Formula & Space group & Case & Theory & Remark & Result \\
\hline
ZrS$_2$ & P4$_2$/nmc, #137 & - & PBE & - & theoretical min. direct gap 0.866 eV \\
ordered Ge$_{0.5}$Si$_{0.5}$O$_2$ & C2, #5 & (001) biaxial strain, ε = +0.8% & LDA & doubtful & hole conductivity effective mass (directional harmonic mean) 3.131 mₑ \\
Ge2Y2Te5 & P-3m1 & -0.5% uniaxial strain along [1-100] & LDA & - & hole conductivity effective mass (directional harmonic mean) 0.362 mₑ; strain energy E$_s$ 0.169 meV/atom; stress along the uniaxial loading direction (positive for tension) -0.360 GPa \\
Ca & P63/mmc & - & PBEsol & - & density of states within about 0.2 eV of the Fermi energy 1.297 states/eV per atom; ⟨v$_F$⟩ 2.905 10⁵ m/s \\
AlIn$_3$P$_2$As$_2$ & Pmm2, #25 & (001) biaxial strain, ε = -3% & HSE06@PBE & - & theoretical band gap E$_g$ 1.06 eV \\
rhombohedral TiBaO$_3$ & - & [0001], [11$\bar{2}$0] shear strain component = +3% & rigid-ion Morse (force field) & doubtful & strain energy E$_s$ 2.733 meV/atom; stress in shear 2.277 GPa \\
TiZrSr$_2$O$_6$ & Pmm2, #25 & - & HSE06 & - & theoretical min. direct gap 4.383 eV \\
Ni$_3$PtCo$_3$ & R3m, #160 & - & EAM (force field) & without LO-TO splitting & ω$_{max}$(Γ) 309 cm^-1 \\